Calculations on a film of fcc Au (111) on trigonal Co2AlSi2 (0001) with r2SCAN+rVV10 yield a work of interfacial separation of 2.44 J/m^2, a smallest cross-interface atomic separation of 2.35 Å and a work function difference (Au minus Co2AlSi2) of 0.14 eV.

Calculations on I-42d MgSiAs2(110) on I-42d ZnSiAs2(110) with r2SCAN+rVV10 yield a work of separation (WoS) of 0.99 J/m^2, a min. cross-interface atomic distance of 2.34 Å and an interface dipole energy of -0.28 eV.

With r2SCAN with HSE06 band edges, we obtain for YAu on 3C-SiC(001) (remark: this method failed its lab check) a Schottky barrier Φn of 0.48 eV and a Schottky barrier Φp of 1.74 eV.

With r2SCAN+rVV10, we obtain for Ni(111) on MgWO4(−111) (wolframite structure) (remark: this method failed a lab check: a work of adhesion's change between two substrates) a work of separation (WoS) of 1.09 J/m^2, a work of adhesion (limited to the metal's work of cohesion) of 1.09 J/m^2 and a contact angle (CA) of 124 °.